Simulation summary

1. Ga2PAs (P-4m2, No. 115), at the lattice parameters of Al2PAs: SevenNet-l3i5+D3(BJ) (machine-learned potential) shear modulus (Hill average) 34.52 GPa, Young's modulus (Hill average) 89.24 GPa, elastic constant C11 125.4 GPa, elastic constant C12 31.48 GPa, elastic constant C13 56.92 GPa, elastic constant C33 104.2 GPa
2. Hg3Zn5S8 (P3m1, No. 156): MACE-MPA-0 (machine-learned potential) shear modulus (Hill average) 23.79 GPa, Young's modulus (Hill average) 63.07 GPa, elastic constant C11 89.66 GPa, elastic constant C12 46.20 GPa, elastic constant C13 38.88 GPa, elastic constant C33 117.4 GPa
3. WRu2Co3 (P3m1, No. 156): MACE-MPA-0 (machine-learned potential) shear modulus (Hill average) 98.25 GPa, Young's modulus (Hill average) 259.8 GPa, elastic constant C11 399.1 GPa, elastic constant C12 196.4 GPa, elastic constant C13 152.4 GPa, elastic constant C33 396.4 GPa
4. ZrSiC2 (P3m1, No. 156): MACE-MPA-0 (machine-learned potential) shear modulus (Hill average) 28.34 GPa, Young's modulus (Hill average) 79.84 GPa, elastic constant C11 205.1 GPa, elastic constant C12 112.5 GPa, elastic constant C13 109.0 GPa, elastic constant C33 240.8 GPa